Computed values

Compound	Case	Functional	Remark	Average ion-clamped dielectric constant ε∞
tetragonal P42/nmc ZrO2 with Nd substituting 6.25% of the cation sites and charge-compensating vacancies on 1.56% of the O sites	fully relaxed Zr30Nd2O63 supercell, one special quasi-random structure	PBEsol	not checked against measurements; the cell is held, and may deform if free	5.52
tetragonal P42/nmc Hf0.5Zr0.5O2 with Be substituting 3.12% of the cation sites and charge-compensating vacancies on 1.56% of the O sites	coherent with the (111) plane of the polar phase at -2% biaxial strain, in its own most stable orientation, one SQS supercell (Zr16Hf15BeO63)	PBEsol	not checked against measurements; the tetragonal cell is distorted, and is tetragonal only on average	5.21
La,Ta-codoped polar orthorhombic ZrO2 (Pca2₁) with 6.25% La and 6.25% Ta on the cation sites	fully relaxed Zr28La2Ta2O64 supercell, one special quasi-random structure	PBEsol	not checked against measurements	5.54
tetragonal P42/nmc HfO2 with Sc substituting 6.25% of the cation sites and charge-compensating vacancies on 1.56% of the O sites	coherent with the (111) plane of the polar phase at +3% biaxial strain, in its own most stable orientation, one SQS supercell (Hf30Sc2O63)	PBEsol	not checked against measurements; the tetragonal cell is distorted, and is tetragonal only on average	5.03
tetragonal P42/nmc HfO2 with Er substituting 6.25% of the cation sites and charge-compensating vacancies on 1.56% of the O sites	fully relaxed Hf30Er2O63 supercell, one special quasi-random structure	PBEsol	not checked against measurements	5.13
tetragonal ZrO2 (P42/nmc)	-2% biaxial strain relative to the polar phase's (011) plane, lowest-energy orientation for this phase	r2SCAN	not checked against measurements	5.10
P42/nmc tetragonal HfO2 containing 6.25% magnesium and 12.5% tantalum on the metal sites	fully relaxed Hf26Ta4Mg2O64 supercell, one special quasi-random structure	r2SCAN	not checked against measurements; the tetragonal cell is distorted, and is tetragonal only on average	4.73
tetragonal P42/nmc HfO2 with Sm substituting 6.25% of the cation sites and charge-compensating vacancies on 1.56% of the O sites	fully relaxed Hf30Sm2O63 supercell, one special quasi-random structure	r2SCAN+rVV10	not checked against measurements; the tetragonal cell is distorted, and is tetragonal only on average	4.73
Sn-doped tetragonal HfO2 (P42/nmc) with 6.25% of the cation sites substituted	coherent with the (111) plane of the polar phase at -2% biaxial strain, in its own most stable orientation, one SQS supercell (Hf30Sn2O64)	PBEsol	not checked against measurements; the tetragonal cell is distorted, and is tetragonal only on average	5.01
polar orthorhombic (Pca21) ZrO2 with Sn on 3.12% of the cation sites	fully relaxed Zr31SnO64 supercell, one special quasi-random structure	LDA	not checked against measurements	5.49
P42/nmc tetragonal ZrO2 containing 6.25% aluminum and 6.25% vanadium on the metal sites	fully relaxed Zr28Al2V2O64 supercell, one special quasi-random structure	r2SCAN	not checked against measurements; the tetragonal cell is distorted, and is tetragonal only on average	5.01
gallium and vanadium co-doped Hf0.5Zr0.5O2, monoclinic P21/c polymorph, 9.38% and 9.38% of cation sites respectively	fully relaxed Hf13Zr13Ga3V3O64 supercell, one special quasi-random structure	PBEsol	not checked against measurements	5.41